HSE06 gives a ruthenium dopant on a zinc site in ordered ZnSe0.25S0.75 (space group P-43m) (chemically ordered alloy) a minimum Ru–S interatomic distance in charge state +2 of 2.23 Å, a displacement of Ru from the lattice site in charge state +2 of 0.03 Å, a minimum Ru–S interatomic distance in charge state +1 of 2.28 Å, a displacement of Ru from the lattice site in charge state +1 of 0.16 Å, a minimum Ru–S interatomic distance in charge state 0 of 2.41 Å and a displacement of Ru from the lattice site in charge state 0 of 0.09 Å.